An O atom (bonded to 1 In and 2 Ga; 2.79 Å from the defect) at an O vacancy holding one H (charge -1; as H on metal; the missing O was bonded to 2 Ga and 1 Zn; nearest metals Ga at 1.8 Å, Zn at 2.0 Å, Ga at 2.8 Å, Zn at 3.1 Å and Zn at 3.6 Å) in a-InGaZnO4 (low density, 5.24 g/cc) was studied in LAK on r²SCAN geometries (remark: such values missed their lab check; a learned potential made the glass; it may ionize in a larger cell; metals trap two of the electrons, and in HSE06 such forms are almost never as stable as charge +1), where its NQCC C_Q for ¹⁷O equals 4.68 MHz.